ωB97M-V/SMD//B3LYP-D4 predicts that the reaction in water in which HF, acting with H₃PO₄, cleaves the Si–O bond of a Si(OH)₂F-OSi(OH)₃ cluster used to model SiO₂ (3 additional explicit water molecules, 1 M preassociated etchant, associative pathway) (remark: this method missed its lab check) has a relative electronic energy of the second intermediate (adduct, separated reactants set to zero) of -48.9 kJ/mol.